At the r2SCAN level, BiO9Pu2Rb3 (P3m1) shows a density of states effective mass for electrons of 4.3 m₀, an effective conduction band density of states (300 K) of 2.2e+20 cm⁻³, a gap to the next-higher conduction band in the same spin channel of 0.22 eV, a ΔE from CBM to opposite-spin CBM of 0.28 eV, an effective mass (holes) of 13 m₀ and an effective hole mass for density of states calculations of 10 m₀.
At the r2SCAN+rVV10 level, C6H5NO2S3 (P21/c) shows an average electron effective mass of 13.00 m₀.
According to HSE06, ZrTiSi2 (Pmn21) has a calculated band-gap energy of 0.00 eV.
At the r2SCAN level, Ca2CuF8Pb (P-1) shows an E_above_hull of 64 meV/atom, an energy of cohesion of 4.66 eV per atom, a density ρ of 4.91 g/cm³ and a SOC-corrected formation energy of -3.136 eV per atom.